DFT results

Q: What does r²SCAN give for orthorhombic LuNiSi (#62)?
A: The density is 9.11 g/cm³, the energy above competing phases is -36 meV/atom, the cohesive energy is 5.42 eV/atom and the states at Fermi level is 0.46 per eV per atom.